{"compound": "a shorted capacitor of polar (Pca21) Hf0.5Zr0.5O2 (111) between Rh(111) electrodes", "system": "6 cation planes thick, ordered alloy, fcc Rh strained to fit the film, abrupt single-domain model, polarization counted from cubic fluorite, with 1/2 O removed and 1/2 N added for each outermost cation at its top interface, polarized toward the top interface, at the interface that the polarization points toward", "method": "r2SCAN+rVV10", "remark": "not checked against measurements", "2D density of Zr(film)···Rh(electrode) close contacts [per nm²]": 19.9, "minimum Zr(film)–Rh(electrode) interatomic distance d_min [Å]": 2.65, "average length of interfacial contacts between Zr atoms of the film and Rh atoms of the electrode [Å]": 3.30, "2D density of Hf(film)···Rh(electrode) close contacts [per nm²]": 17.7, "minimum Hf(film)–Rh(electrode) interatomic distance d_min [Å]": 2.75, "average length of interfacial contacts between Hf atoms of the film and Rh atoms of the electrode [Å]": 3.17}